## rocksalt TiN in Fm-3m, +1.5% (001) biaxial strain, out-of-plane dimension fixed
PET-OMat-S (machine-learned potential) results
remark: without LO-TO splitting
highest optical phonon frequency at Γ: 481 cm⁻¹